Simulation summary

We ran r2SCAN+rVV10 on the band of the Si-N stretch of NH2 bonded to Si (2 modes per cell) at the reacting site after the step N-H* + Mo(NtBu)2(NMe2)2 → N-Mo(NtBu)2(NMe2)* + HNMe2 on β-Si₃N₄(0001) covered with NH₂ (6.0 nm⁻²) and NH (6.0 nm⁻²) (simulation cell of 1.5 nm²) (remark: the product may have lower forms) and found that its bond length averaged over the stretching bonds is 1.722 Å, its interatomic force constant along the bond axis, from the Cartesian Hessian is 20.7 eV/Å² and its contribution of the assigned motion to the band is 77 %. When the band of the Si-O stretch of OH bonded to Si (mixed with the bend of OH bonded to Si; the lower in wavenumber of 2 such; one mode per cell) at the reacting site after the step O-MoCl4* + BEt3 → O-MoEtCl3* + BEt2Cl (earlier: MoCl5 binds at O-H and loses Cl as HCl) on alpha-cristobalite SiO₂ (101) surface carrying 4.9 × 10¹⁴ single silanols/cm² (simulation cell of 1.6 nm²) is calculated with r2SCAN+rVV10 (remark: the product may have lower forms), the bond length averaged over the stretching bonds is 1.627 Å, the interatomic force constant along the bond axis, from the Cartesian Hessian is 26.7 eV/Å² and the contribution of the assigned motion to the band is 38 %. When the band of the antisymmetric Si-Cl stretch of Cl bonded to Si (2 modes per cell) at the reacting site after the step SiHCl3(g) → SiCl3* + H* (at the two atoms of one dimer (bare Ge and bare Ge)) on clean Si(001)-2×1 (2.4 nm² cell) is calculated with GGA-PBEsol (remark: the product may have lower forms), the bond length averaged over the stretching bonds is 2.052 Å. We ran rev-vdW-DF2 on the band of the antisymmetric Hf-O stretch of OH bonded to two Hf (mixed with the bend of OH bonded to two Hf; symmetric Hf-O stretch of OH bonded to two Hf; 3 modes per cell) at the reacting site before the step O-H* + MoO2Cl2 → O-MoO2Cl* + HCl on hydroxylated monoclinic HfO2(001), with 7.6 bridging OH per nm² (1.1 nm² cell) and found that its bond length averaged over the stretching bonds is 2.154 Å. We ran GGA-PBEsol on the band of the symmetric Mo-F stretch of F bonded to Mo (one mode per cell) at the reacting site after the step MoF6 → MoF5* + F* on bare Ir(111) surface (simulation cell of 1.0 nm²) (remark: the product may have lower forms) and found that its bond length averaged over the stretching bonds is 1.837 Å. When the band of the symmetric C-H stretch of CH3 bonded to N (one mode per cell) at the reacting site after the step SiMe3(NMe2) → SiMe3* + NMe2* on bare (110) surface of InP (simulation cell of 1.5 nm²) is calculated with GGA-PBEsol (remark: the product may have lower forms), the bond length averaged over the stretching bonds is 1.116 Å. When the band of the Mo-Cl stretch of Cl bonded to Mo (one mode per cell) at the reacting site after the step MoO2Cl2 → MoO2Cl* + Cl* on bare W(110) surface (simulation cell of 1.1 nm²) is calculated with GGA-PBEsol (remark: the product may have lower forms), the bond length averaged over the stretching bonds is 2.277 Å. When the band of the symmetric C-H stretch of CH3 bonded to N (2 modes per cell) at the reacting site after the step Si-H* + Hf(NEtMe)4 → Si-Hf(NEtMe)3* + HNEtMe on Si0.5Ge0.5(100)-(2×1), with one H on each dimer atom (1.2 nm² cell) is calculated with r2SCAN+rVV10 (remark: one random arrangement of the alloy; the product may have lower forms), the bond length averaged over the stretching bonds is 1.103 Å and the interatomic force constant along the bond axis, from the Cartesian Hessian is 27.2 eV/Å².